| Crystal | Space group | System | Functional | Remark | Result |
|---|---|---|---|---|---|
| tetragonal GaFe2MoN | P4/mmm | - | SevenNet-l3i5 (machine-learned potential) | - | minimum optical phonon frequency ω_min at the Γ point (imaginary modes negative) -127.9 cm^-1 |
| trigonal Pb2Ge7Si3 | P3m1 | - | DFT-PBEsol | - | minimum optical phonon frequency ω_min at the Γ point (imaginary modes negative) 24.69 cm^-1 |
| trigonal HgZnTe2 | P3m1 | +1.5% biaxial strain in the (11-20) plane | DFT-r2SCAN | - | minimum optical phonon frequency ω_min at the Γ point (imaginary modes negative) 18.33 cm^-1 |
| tetragonal Cu3IrPt2 | P4/mmm | - | DFT-PBEsol | - | minimum optical phonon frequency ω_min at the Γ point (imaginary modes negative) 63.27 cm^-1; basal-plane ρe-ph at 300 K 13.05 μΩ cm; e-ph resistivity at 300 K (I ∥ c) 20.12 μΩ cm; total EPC strength λ 0.420; electron mean free path at 300 K 5.220 nm |
| cubic AlZnCuSc | F-43m | - | DFT-PBEsol | - | minimum optical phonon frequency ω_min at the Γ point (imaginary modes negative) 130.8 cm^-1; total EPC strength λ 0.268; electron mean free path at 300 K 11.91 nm |
| ω-Fe | P6/mmm | - | PET-OMat-S (machine-learned potential) | - | minimum optical phonon frequency ω_min at the Γ point (imaginary modes negative) 37.70 cm^-1 |
| SnSi3 | Pmmn | - | PET-OMat-S (machine-learned potential) | - | minimum optical phonon frequency ω_min at the Γ point (imaginary modes negative) 73.82 cm^-1 |
| Sr2MnO2F2 | I4/mmm | - | DFT-HSE06 | not the ground state; doubtful: the run may have ended in a false, metastable or unconverged electronic or spin state | minimum optical phonon frequency ω_min at the Γ point (imaginary modes negative) 120.5 cm^-1 |